DFT results

| formula | method | B-C distance to the leaving ligand in the reactant [Å] | total Wiberg-Mayer bond order to the leaving ligand | relaxed force constant of the bond that breaks [N/m] | Bader charge on the leaving ligand in the reactant [e] | electronic dissociation energy to unrelaxed fragments [kJ/mol] |
|---|---|---|---|---|---|---|
| gas-phase reaction BHMe2 → BHMe + Me | PBE0-D3(BJ) | 1.557 | 1.06 | 380 | -0.67 | 494 |